PET-MAD (a learned potential) predicts that O2/Os(0001) (strain ε = -4%, θ_O = 3/4 ML) has an O2 dissociation barrier height of 0.00 eV and an E_ads(O2, dissociative) of -3.91 eV.

r²SCAN predicts that O2 on a monolayer of Pt on Ru(0001), bare has an O2 dissociation barrier height of 0.63 eV, an E_ads(O2, dissociative) of -0.854 eV and a work function prior to adsorption of O2 of 5.47 eV.